crystal; symmetry; method; remark; result
TiCsCl4; P4/mbm; r²SCAN+U+rVV10; the magnetic order is undecided; magnetic moment 0.17 μB/atom
Zn3Cs2N2S; P21; r2SCAN; -; formation energy -0.38 eV/atom